First-principles data

Compound  Symmetry  experiment  Functional  Result
La3Os  Pnma  -  r2SCAN  D_calc 8.04 g/cm^3; atomization energy per atom 5.14 eV atom⁻¹; density of states at the Fermi level 1.11 per eV per atom
hexagonal ZrReSi  P-62m, No. 189  -  PBE  D_calc 10.45 g/cm^3; atomization energy per atom 6.97 eV atom⁻¹; density of states at the Fermi level 0.27 per eV per atom
monoclinic La2CuTiO6  P2/m, No. 10  -  r2SCAN+U  D_calc 6.60 g/cm^3; E_compound − E_competing phases 64 meV atom⁻¹
Chevrel-phase Mo3Se4  -  density = 6.8 g/cm³ (X-ray density from lattice parameters)  PBEsol  D_calc 6.93 g/cm^3; density of states at the Fermi level 0.76 per eV per atom
Li3AlP2  Ibam  Li3AlP2 (orthorhombic CaF2 superstructure, Ibca): density = 1.9 g/cm³ (pycnometry)  r2SCAN  D_calc 1.86 g/cm^3; E_compound − E_competing phases 70 meV atom⁻¹; atomization energy per atom 3.31 eV atom⁻¹
monoclinic Ti4N5  C2/m, No. 12  -  PBE  D_calc 4.62 g/cm^3; E_compound − E_competing phases 33 meV atom⁻¹; atomization energy per atom 6.77 eV atom⁻¹; density of states at the Fermi level 0.22 per eV per atom
rhombohedral ZrVI6  R3, No. 146  -  r2SCAN+rVV10  D_calc 5.13 g/cm^3; E_compound − E_competing phases -9 meV atom⁻¹; atomization energy per atom 3.44 eV atom⁻¹
Re2Co2BeSi  Cmcm  -  r2SCAN  D_calc 13.23 g/cm^3; atomization energy per atom 5.80 eV atom⁻¹; density of states at the Fermi level 0.549 per eV per atom